1. perovskite CaTiO3 with 2 Na for Ca and 2 Nb for Ti in 8 formula units, one quasi-random cell, stress-free: DFT-LDA (remark: not checked against measurements; the perovskite cell's tilts and polarity may come from its cation order) energy relative to 0.75 perovskite CaTiO3 + 0.25 perovskite NaNbO3 31.2 meV per formula unit